DFT results

- Ti₃Ir₂Pd (P4/mmm): PET-OMat-S (machine-learned potential) enthalpy of formation -0.76 eV per atom
- LaPt₄ (I4/mmm): PBEsol enthalpy of formation -0.47 eV per atom